Calculations on tetragonal (P42/nmc) ZrO2 doped with 6.25 at.% Si (cation basis) (film constrained in plane to the (111) net of the polar phase, biaxially strained by -2%, own lowest-energy orientation, alloy modeled by one Zr30Si2O64 SQS) with r²SCAN+rVV10 (remark: not checked against measurements) yield a direction-averaged optical permittivity of 4.96. Calculations on monoclinic Hf0.5Zr0.5O2 of space group P21/c doped with Gd at a 3.12% cation-site fraction and F at a 1.56% anion-site fraction (0 GPa, Zr16Hf15GdO63F quasirandom supercell, single configuration) with HSE06 (remark: not checked against measurements) yield a direction-averaged optical permittivity of 4.35. With PBEsol, we obtain for tetragonal (P42/nmc) Hf0.5Zr0.5O2 with La on 6.25% of the cation sites and Ta on 6.25% of the cation sites (clamped to the polar phase's (001) plane at 0% biaxial strain, in its own lowest orientation, one quasi-random Hf14Zr14La2Ta2O64 cell) (remark: not checked against measurements; the tetragonal cell is distorted, and is tetragonal only on average) a direction-averaged optical permittivity of 5.35. With PBEsol, we obtain for Gd- and Nb-codoped o-ZrO2 (Pca2₁), Gd at 6.25% and Nb at 6.25% of the cation sublattice (0 GPa, Zr28Gd2Nb2O64 quasirandom supercell, single configuration) (remark: not checked against measurements) a direction-averaged optical permittivity of 5.58. Calculations on P42/nmc-phase Hf0.5Zr0.5O2 whose cation sites are 18.8% Er and whose O sites are 4.69% vacant, the vacancies compensating the dopant (0 GPa, Hf13Zr13Er6O61 quasirandom supercell, single configuration) with LDA (remark: not checked against measurements; the tetragonal cell is distorted, and is tetragonal only on average; nearer to cubic than to tetragonal) yield a direction-averaged optical permittivity of 5.17. With r2SCAN, we obtain for t-HfO2 (space group P42/nmc) co-doped with 12.5% Al and 6.25% Si on cation sites plus 3.12% compensating V_O per O site (0 GPa, Hf26Al4Si2O62 quasirandom supercell, single configuration) (remark: not checked against measurements; the tetragonal cell is distorted, and is tetragonal only on average) a direction-averaged optical permittivity of 4.36. Calculations on P42/nmc-phase HfO2 whose cation sites are 12.5% Lu and whose O sites are 3.12% vacant, the vacancies compensating the dopant (0 GPa, Hf28Lu4O62 quasirandom supercell, single configuration) with r²SCAN+rVV10 (remark: not checked against measurements; the tetragonal cell is distorted, and is tetragonal only on average) yield a direction-averaged optical permittivity of 4.67. With HSE06, we obtain for monoclinic Hf0.5Zr0.5O2, space group P21/c, with Gd on 12.5% and Nb on 12.5% of cation sites (0 GPa, Hf12Zr12Gd4Nb4O64 quasirandom supercell, single configuration) (remark: not checked against measurements) a direction-averaged optical permittivity of 4.49. Calculations on calcium-doped Hf0.25Zr0.75O2, monoclinic P21/c polymorph, 3.12% cation-site substitution, 1.56% of O sites vacant as compensation (0 GPa, Zr24Hf7CaO63 quasirandom supercell, single configuration) with r²SCAN+rVV10 (remark: not checked against measurements) yield a direction-averaged optical permittivity of 4.75. Calculations on monoclinic (P21/c) ZrO2 with Al on 6.25% of the cation sites, Si on 3.12% of the cation sites and compensating vacancies on 1.56% of the O sites (stress-free, one quasi-random Zr29Al2SiO63 cell) with HSE06 (remark: not checked against measurements) yield a direction-averaged optical permittivity of 4.35. With HSE06, we obtain for t-HfO2 (space group P42/nmc) co-doped with 6.25% Gd and 3.12% Ti on cation sites plus 1.56% compensating V_O per O site (0 GPa, Hf29Gd2TiO63 quasirandom supercell, single configuration) (remark: not checked against measurements; the tetragonal cell is distorted, and is tetragonal only on average) a direction-averaged optical permittivity of 4.43. With HSE06, we obtain for P42/nmc-phase HfO2 whose cation sites are 12.5% Cr and whose O sites are 3.12% vacant, the vacancies compensating the dopant (0 GPa, Hf28Cr4O62 quasirandom supercell, single configuration) (remark: not checked against measurements; the tetragonal cell is distorted, and is tetragonal only on average) a direction-averaged optical permittivity of 4.48.